Formula  System  Functional  Remark  Core-level Ge 3d5/2 binding energy (from the vacuum level of the adsorbate-free surface, calibrated to one measured line) [eV]  Core-level Ge 3d5/2 binding-energy shift (relative to the substrate's own line) [eV]
clean Ge(100)-p(2×2) surface with asymmetric dimers  surface Ge atom (bonded to 3 Ge, and to C of the adsorbate; 0.7 Å below the adsorbate-free surface's top heavy atom) beside reacted W(CO)6 (split into C5O5W (on Ge) and CO (on Ge)), at a coverage of 0.78/nm²  PBEsol ΔSCF on r2SCAN+rVV10 geometries  its lab check passed, but had no case like this; a 3p hole stands in for the 3d one; other products may be lower  34.36  0.54